LDA on r2SCAN geometries predicts that the coherent twin boundary on (111) in zinc sulfide (space group F-43m) (rotation twin, stretched 3% perpendicular to the twin plane, work against the corresponding constant stress counted) has a change in electron potential energy across the fault in the direction of the cation face of 0.001 eV.

HSE06 gives a Si self-interstitial (Si(i)) in diamond cubic silicon (charge +1, spin 1/2, about C3v symmetry, nucleus: Si with 5 Si at 2.35 to 2.52 Å, 2.52 Å from the atom with the most spin, mean of 3 alike) (remark: this charge is never the stable one; the isotropic part lacks core polarization) an eigenvalue of A(²⁹Si) closest to zero of -2.24 MHz, an intermediate-magnitude principal value of the ²⁹Si hyperfine tensor of -3.16 MHz and a ²⁹Si principal hyperfine coupling constant of largest magnitude of -4.65 MHz.

r2SCAN+rVV10//rev-vdW-DF2 gives CHCCHC* + O* → CCHCC* + OH* on Co(0001) (remark: the same calculation in rev-vdW-DF2 missed its lab check; its magnetic state may differ from rev-vdW-DF2's) an activation barrier with respect to the separately adsorbed reactants of 1.49 eV.

HSE06 ΔSCF on r2SCAN+rVV10 geometries gives a C atom (in a molecule with no bond to the surface; bonded to H and 2 C; one of 3 alike) of intact adsorbed pyridine on α-cristobalite SiO2(101) with 2.4 OSiMe3 and 2.4 OH per nm² (coverage 0.61 per nm²) (remark: its lab check passed, but had no case like this; one of several forms of this termination) a C 1s binding energy (referenced to the vacuum level of the adsorbate-free surface, calibrated to one measured line) of 290.51 eV.

DD-r2SCAN gives a pair made of a H interstitial and a La dopant on a Hf site (H(i)–La(Hf)) in baddeleyite-type hafnium oxide (total spin moment of 1 μB in the -1 charge state and 0 μB in the -2 charge state, with a metastable structure in the -1 charge state) (remark: one charge is never the lowest (negative U); such values missed their lab check) a Franck–Condon energy EFC in final charge state -1, from the ground-state geometry of initial charge state -2 of 1.67 eV, a HR factor, q = -1, starting at the q = -2 geometry of 61, a ħΩ (charge -1, -1/-2 configuration coordinate) of 24 meV, a Franck–Condon energy EFC in final charge state -2, from the ground-state geometry of initial charge state -1 of 2.12 eV, a HR factor, q = -2, starting at the q = -1 geometry of 65 and a ħΩ (charge -2, -1/-2 configuration coordinate) of 30 meV.

rev-vdW-DF2 gives NH2 adsorbed on the Ir(111) surface a closest N(ads)–Ir(surf) contact of 2.09 Å and an intra-adsorbate N–H bond length of 1.02 Å.

PBE0-D3(BJ) on r2SCAN+rVV10 geometries gives the reaction Si-F + NH3 → Si-NH2 + HF of one molecule with one Si-F bond in fluorosilicate glass (SiOF) with 7% F (modelled as Si36F8O68) (at one 1.58 Å bond picked as typical, with the attacked Si bonded to F at 1.58, O at 1.60, O at 1.61 and O at 1.61 Å, and the leaving F to 1 Si) (remark: the same calculation in r2SCAN+rVV10 missed its lab check on reaction energies; the glass is a bond-switching model) a ΔEr (free gas + empty glass → reacted glass + free gaseous byproduct, < 0 if favorable) of 0.69 eV.

transition-state theory on r2SCAN+rVV10 gives the reaction N-H* + HfCp2Me2 → N-Hf(C5H5)2Me* + CH4 (HfCp2Me2 = bis(cyclopentadienyl)dimethylhafnium) at a full inhibitor layer of acetic acid (bound by AcOH + NH2* → C2H3O2* + NH3; 4.3 per nm²) on a-Si3N4 with 4.3 NH2/nm² and 4.3 NH/nm² (1.16 nm² surface unit cell, gas-phase pressure of 10 Pa) (remark: not checked against measurements; from a constrained structure, not a true saddle; its edge-sharing tetrahedra may be unusually reactive; one patch of a glass that a learned potential made; the slab has a lower form; with estimated vibrations) a lg(r_net / s⁻¹) per site, competing pathways excluded, T = 150 °C of -15.3, a lg(r_net / s⁻¹) per site, competing pathways excluded, T = 250 °C of -13.0 and a lg(r_net / s⁻¹) per site, competing pathways excluded, T = 350 °C of -11.4.